Calculated properties

Crystal & Space group & Case & Theory & Remark & Result \\
\hline
CdZnTe2 (cadmium zinc telluride) & P3m1, trigonal & - & PBEsol+D3 & - & hole mass (harmonic mean over directions) 0.202 m_e; shear modulus (Hill average) 16.29 GPa; Young's modulus (Hill average) 44.22 GPa; elastic constant C11 72.49 GPa; elastic constant C12 42.12 GPa \\
CuPt-ordered Ga2PAs & R3m, rhombohedral & +0.75% (0001) biaxial strain & GLLB-SC & - & hole mass (harmonic mean over directions) 0.149 m_e \\
NaYF4 (sodium yttrium fluoride) & R-3m, rhombohedral & - & DFT (PBEsol) & doubtful & hole mass (harmonic mean over directions) 2.132 m_e \\
Ba4PdO6 & R-3c & +1.6% biaxial strain in the (10-10) plane & LAK & - & hole mass (harmonic mean over directions) 1.511 m_e; energy relative to the unstrained cell 3.668 meV/atom; mean in-plane stress, positive in tension 2.220 GPa \\
Ba2ZrTiO6 (barium zirconium titanium oxide) & Fm-3m, cubic & +1.5% (001) biaxial strain & WC & - & hole mass (harmonic mean over directions) 1.175 m_e; energy relative to the unstrained cell 6.472 meV/atom; mean in-plane stress, positive in tension 4.922 GPa \\
LaYTaNbO8 & P2, monoclinic & +1.5% (001) biaxial strain & DFT (PBE) & - & hole mass (harmonic mean over directions) 1.868 m_e; energy relative to the unstrained cell 3.864 meV/atom; mean in-plane stress, positive in tension 3.046 GPa \\
Sr3SbCl3 & Pm-3m, cubic & - & DFT (PBE) & - & hole mass (harmonic mean over directions) 0.339 m_e \\
ZrOSe & P-4m2, tetragonal & - & DFT (PBE) & doubtful: it relaxed to a cell whose proportions differ from the given one's by over 8% & hole mass (harmonic mean over directions) 0.573 m_e \\
Ba2SnTiO6 (barium tin titanium oxide) & P4/mmm, tetragonal & +1% (110) biaxial strain & r2SCAN meta-GGA & doubtful & hole mass (harmonic mean over directions) 1.429 m_e \\
PbZnS2 (lead zinc sulfide) & P-6m2, hexagonal & - & r2SCAN+rVV10 & doubtful & hole mass (harmonic mean over directions) 1.327 m_e \\
fluorite CdF2 & - & - & r2SCAN+D3(BJ) & - & hole mass (harmonic mean over directions) 2.827 m_e \\
AlN & Fm-3m & at 6 GPa & DFT (PBE) & - & hole mass (harmonic mean over directions) 0.657 m_e \\